Simulation summary

| formula | space group | method | remark | heat of formation [eV atom⁻¹] |
|---|---|---|---|---|
| Cd4 Hg2 S1 Se1 Te4 | C222, No. 21 | PET-OMat-S+D3(BJ) (machine-learned potential) | - | -0.3 |
| Pb5ZnSTe5 | P3m1 | r2SCAN meta-GGA | - | -0.4 |
| Ca1 H6 Ir1 Na1 | P42/mmc, No. 131 | HSE06 hybrid DFT | - | -0.6 |
| Cd1 F6 Ga1 In1 | P312, No. 149 | SCAN+rVV10 | doubtful: it includes the strain energy of another functional's geometry | -2.5 |
| Ge1 Ni2 Si1 Sr2 | P4mm, No. 99 | vdW-DF2 | doubtful: it includes the strain energy of another functional's geometry | -0.4 |
| germanium diphosphide | Pa-3, No. 205 | PBEsol+SOC | doubtful: it includes the strain energy of another functional's geometry | 0.0 |
| F6 Pb1 Rb1 Rh1 | F-43m, No. 216 | PET-MAD-S 1.6 (machine-learned potential) | - | -2.4 |
| silver aluminum selenide | R3m, No. 160 | DFT (PBEsol) | - | -0.4 |
| Mo2AlN | P63/mmc | PET-OMat-S (machine-learned potential) | - | -0.3 |
| Au1 Cu2 Ga1 S4 | Ama2, No. 40 | PET-OMAD-S (machine-learned potential) | - | -0.3 |
| Co1 Fe1 Ta2 Zr2 | P4212, No. 90 | DFT (PBEsol) | - | -0.2 |
| Co3 Cu1 Ru3 | R3m, No. 160 | PET-OMat-S (machine-learned potential) | - | 0.2 |